DFT results

BaPdZn$_{3}$ (Pm-3m), at 6 GPa by HSEsol → density of states within about 0.2 eV of the Fermi level 0.356 states/eV per atom
CsRbBrI (P4/mmm), -1% uniaxial strain along [100] by B3PW91 → computed band gap 5.43 eV